Calculated properties

* SrCaFeNbO6 (space group F-43m, cubic): HSE06 calculated electronic band gap 3.52 eV
* Rb2NaLaBr6 (space group P21/c): r2SCAN+rVV10 bromine 4p band centre (filled states only, valence band top at zero) -0.72 eV
* Cu6Zn5In (space group Cmmm, orthorhombic): r²SCAN volume 13.1 Å³ per atom
* Mg2Pd5In (space group Pbam, orthorhombic): r²SCAN absolute value of eQV_zz/h at the indium nucleus 102 MHz, highest In NQR frequency 15.8 MHz
* ZrNb2Ga4 (space group I4/mmm): r²SCAN enthalpy of formation -0.51 eV atom⁻¹
* K2InMoF6 (space group Pmmn, orthorhombic): r2SCAN+U enthalpy of formation -2.69 eV atom⁻¹
* NaSbCl2F4 (space group P4_2/m, tetragonal): r²SCAN EFG Vzz (Na) 0.55 ×10²¹ V/m², Na-site field-gradient asymmetry parameter 0.00, absolute value of eQV_zz/h at the sodium nucleus 1.39 MHz, highest Na NQR frequency 0.693 MHz, EFG Vzz (Sb) -7.06 ×10²¹ V/m², Sb-site field-gradient asymmetry parameter 0.12
* cesium gadolinium sulfate (space group R32, rhombohedral), Mössbauer signal from 155Gd nuclei: r²SCAN δ(Gd) relative to the SmPd3 source 0.57 mm/s, quadrupole coupling eQV_zz at the Gd site -6.22 mm/s, EFG Vzz (Gd) -14.1 ×10²¹ V/m², Gd-site field-gradient asymmetry parameter 0.00